First-principles data

We ran DFT (PBEsol) on HfTi2Si2 (P4/mbm) and found that its atomic volume is 15.7 Å3/atom.

We ran hybrid DFT (HSE06) on the neutral C vacancy (site 4 of 4) in Zr3Ta3Al2C4 (P3m1, #156) (cell size N_atoms = 36) and found that its density of states within about 0.4 eV of the Fermi energy is 0.295 states/eV per atom.

We ran DFT (r2SCAN) on the (001) surface of FeNi2 (Cmcm) (7.0 Å film) and found that its E_surf is 2.54 J/m2.

When the (110) surface of Fe3Co2Pd (P4/mmm) (7.7 Å film) is calculated with DFT (PBEsol), the density of states within about 0.2 eV of the Fermi energy is 0.834 states/eV per atom, the spin polarization ratio near the Fermi energy is -56.95 % and the maximum site-projected spin moment is 2.953 μ_B.

We ran DFT (PBEsol) on a (001) film of MgTaGe (about 14 Å thick (on the ordered crystal's own axes), with Cd for the outermost Mg) and found that its electron work function is 4.50 eV.

We ran hybrid DFT (HSE06) on RuAl12 (Im-3, #204) (remark: doubtful: it includes the strain energy of another functional's geometry) and found that its heat of formation is -0.22 eV atom⁻¹.

We ran vdW-DF2 on Mg substituting for Ti in TiIrCoSi (F-43m) (12.5% Mg) (remark: not the ground state) and found that its net μ_spin per cell is 14 μ_B and its maximum site-projected spin moment is 1.342 μ_B.

We ran BEEF-vdW on Ag4GaSn (C2/m, #12) and found that its density of states within about 0.4 eV of the Fermi energy is 0.296 states/eV per atom.

We ran vdW-DF3-opt2 on the (001) RuH surface (Fm-3m, #225) (t_film = 11.9 Å) and found that its electron work function is 5.38 eV.

When Cd-site Li (site 2 of 4) in MgCd4S2Se3 (Cm, #8) (1 of 12 replaced) is calculated with PET-OMAD-S (machine-learned potential), the substitutional energy is -0.25 eV.

We ran DFT (r2SCAN) on Sn-site Bi in A15 Nb3Sn (1 of 8 replaced) and found that its substitutional energy is 0.73 eV.

When a neutral Bi-on-Au antisite in CaAuBi2 (P4/nmm) (32-atom cell) is calculated with DFT (r2SCAN), the density of states within about 0.4 eV of the Fermi energy is 0.497 states/eV per atom.

When Li substituting for Na (next to 4 As, 5 Na and 3 Tl) in Na2TlAs (P21/m) (1 in 24) is calculated with AM05 (remark: doubtful: it includes the strain energy of another functional's geometry), the substitutional energy is -0.24 eV.

When V5Cr4Zn (P4/mmm, #123) is calculated with DFT (r2SCAN), the heat of formation is 0.05 eV atom⁻¹.

When rutile GeO2 is calculated with SCAN, the median optical transition energy is 11.07 eV.

When N-site S (site 2 of 4) in HfZr4CN4 (I4mm, #107) (1 of 20 replaced) is calculated with hybrid DFT (HSE06), the density of states within about 0.4 eV of the Fermi energy is 0.235 states/eV per atom.

When a neutral S vacancy (site 2 of 3) in Pb4S3Se (P2/m) (32-atom cell, from the pure elements) is calculated with MS1 (remark: doubtful: it includes the strain energy of another functional's geometry), the defect formation energy is 2.12 eV.

When Ag3BiTe4 (Pmn21, #31) is calculated with DFT (PBEsol), the heat of formation is 0.04 eV atom⁻¹.

We ran hybrid DFT (HSE06) on the neutral N vacancy (next to 3 Nb and 3 V) in Nb3V2N5 (P-6m2, #187) (cell size N_atoms = 40) and found that its density of states within about 0.4 eV of the Fermi energy is 0.171 states/eV per atom.

We ran hybrid DFT (HSE06) on TaNbN2 (P-62m, #189) and found that its density of states within about 0.4 eV of the Fermi energy is 0.031 states/eV per atom.

When P substituting for S (site 2 of 3) in Cd3Zn2S5 (C2) (10% P) is calculated with DFT (PBEsol), the calculated largest eigenvalue gap in the neighborhood of the Fermi level is 1.160 eV and the calculated E_gap (HOMO-LUMO) is 0.000 eV.

We ran DFT (r2SCAN) on a neutral Ir vacancy (4-fold site) in CaIr2Sn2 (P4/nmm) (30-atom cell, from the pure elements) and found that its defect formation energy is 0.64 eV.

We ran hybrid DFT (HSE06) on the (010) MnSnSb2O8 surface (Cmmm, #65) (t_film = 6.8 Å) (remark: not the ground state; doubtful) and found that its electron affinity χ is 5.77 eV.

We ran r²SCAN+rVV10 on FeRu4CoAl6 (Amm2, #38) (remark: not the ground state; doubtful: it includes the strain energy of another functional's geometry) and found that its heat of formation is -0.62 eV atom⁻¹.

We ran DFT (PBEsol) on the (11-20) Mn2Fe5Co surface (P-6m2, #187) (t_film = 3.7 Å) (remark: doubtful: the cells may differ in a second way, such as a distortion that only some of them made, so their differences needn't come from the stated change) and found that its mean nearest-neighbor separation is 2.341 angstrom, its separation of the film's two opposite outermost atomic planes is 2.904 angstrom and its shortest interatomic contact is 2.315 angstrom.

When Cd4SnS5 (I4/mmm, #139) is calculated with DFT (PBEsol), the density of states within about 0.4 eV of the Fermi energy is 0.122 states/eV per atom.

We ran HSE06+D3(BJ) on S-site Se (site 1 of 3) in MoSTe (P3m1, #156) (1 of 12 replaced) and found that its substitutional energy is 0.34 eV.

We ran hybrid DFT (HSE06) on neutral S on the Sn site in Cd2SnS2Se (P3m1, #156) (cell size N_atoms = 24) and found that its calculated largest eigenvalue gap in the neighborhood of the Fermi level is 0.729 eV and its calculated E_gap (HOMO-LUMO) is 0.729 eV.

We ran DFT (PBEsol) on the (10-10) Hf3Ir3GaGe2 surface (P-62m, #189) (t_film = 5.6 Å) and found that its electron work function is 4.15 eV.

We ran DFT (r2SCAN) on the (100) Tl2HgGeTe4 surface (I-42m, #121) (t_film = 12.5 Å) and found that its mean nearest-neighbor separation is 2.857 angstrom, its separation of the film's two opposite outermost atomic planes is 11.41 angstrom and its shortest interatomic contact is 2.600 angstrom.

When the (11-20) YScCSe surface (R3m, #160) (t_film = 5.4 Å) is calculated with r²SCAN+rVV10, the VBM depth below vacuum is 3.65 eV.

We ran AM05 on Al substituting for Si (site 10 of 10) in SnSi10C (Pm) (1 in 40) (remark: doubtful: it includes the strain energy of another functional's geometry) and found that its substitutional energy is 0.96 eV.